Within DFT-PBEsol, the (0001) surface of TaW2Mo2 [R-3m] (9.1 Å film) is found to have a DOS near E_F (about ±0.2 eV) of 0.875 states/eV per atom.
Within DFT-HSE06, a (001) film of MgPd2As (magnesium palladium arsenide) (slab thickness of about 8 Å, surface indexed in the ordered cell) is found to have a DOS near E_F (about ±0.2 eV) of 0.356 states/eV per atom.